First-principles data

Compound & Space group & Functional & Remark & Energy of formation [eV/atom] \\
\hline
C$_{2}$Ga$_{2}$HfV$_{3}$ & P3m1 & r2SCAN+SOC & - & -0.62 \\
AlIn$_{3}$ & P6$_{3}$/mmc & DFT (PBEsol) & - & 0.11 \\
MoVW$_{2}$ & Fm-3m & AM05 & - & -0.08 \\
AgAlTe$_{4}$Zn$_{2}$ & I-42m & PET-OMat-S (machine-learned potential) & - & -0.42 \\
In4NSb3 & R3m & MS-PBEl & doubtful: it includes the strain energy of another functional's geometry & 0.22 \\
AsCuGaPd$_{4}$ & P4/mmm & DFT (LDA) & doubtful: it includes the strain energy of another functional's geometry & -0.37 \\
Ag3In & P63/mmc & DFT (PBEsol) & - & -0.07 \\
cubic double perovskite strontium aluminum tantalate & - & SevenNet-0+D3(BJ) (machine-learned potential) & - & -3.21 \\
PdRhY$_{2}$ & P4/mmm & rev-vdW-DF2 & - & -0.89 \\
GeHf & Cmcm & hybrid DFT (HSE06) & doubtful: it includes the strain energy of another functional's geometry & -0.70 \\
Ca$_{2}$CdSe$_{4}$Te$_{2}$Zn$_{3}$ & P1 & MS-B86bl & doubtful: it includes the strain energy of another functional's geometry & -0.90 \\
LaNiPtSi & R3m & DFT (PBEsol) & - & -0.86 \\
Mg$_{4}$PbPt$_{2}$SnSr$_{2}$ & Amm2 & hybrid DFT (HSE06) & - & -0.62 \\
SrAu2Al & R-3m & DFT (LDA) & - & -0.67 \\
AsMgNaO$_{4}$ & I-4 & r2SCAN-L & - & -1.99 \\
C$_{2}$CsCu & P4/mmm & DFT (PBEsol) & - & 0.37 \\
Al$_{2}$C$_{2}$Nb & R-3m & hybrid DFT (HSE06) & - & -0.24 \\
SnZnZr$_{6}$ & Pm-3 & DFT (LDA) & - & -0.29 \\
Br$_{5}$Fr$_{2}$MoO & I4mm & DFT (r2SCAN) & - & -1.65 \\
SbTaTi$_{2}$ & P4/mmm & MS-PBEl & doubtful: it includes the strain energy of another functional's geometry & -0.36 \\
C$_{4}$Nb$_{2}$VW & Cm & PET-OMat-S (machine-learned potential) & - & -0.16 \\
CGe$_{3}$Si$_{2}$ & P3m1 & DFT (LDA) & - & 0.36 \\
BaCaGa & P4/nmm & DFT (PBEsol) & - & -0.31 \\
C$_{3}$SiSn$_{2}$ & Imm2 & hybrid DFT (HSE06) & doubtful: it includes the strain energy of another functional's geometry & 0.47 \\
AsPTaV & Imm2 & DFT (LDA) & - & -0.79 \\
Ag$_{3}$BaGa & I4mm & OFR2 & - & -0.23 \\
Ga2NP & R3m & r2SCAN+SOC & - & -0.31 \\
Al2TaNbSe8 & Immm & SevenNet-l3i5 (machine-learned potential) & - & -0.62 \\
ZnCo2In & P4/mmm & SevenNet-0 (machine-learned potential) & doubtful: it relaxed to a cell whose proportions differ from the given one's by over 8% & 0.11 \\
Ag$_{2}$AlLu$_{3}$ & P-3m1 & hybrid DFT (HSE06) & doubtful: it includes the strain energy of another functional's geometry & -0.37 \\
Al$_{3}$BaCu & I4mm & optPBE-vdW & - & -0.30 \\
MnTa$_{2}$W$_{3}$ & R-3m & hybrid DFT (HSE06) & doubtful & 0.14 \\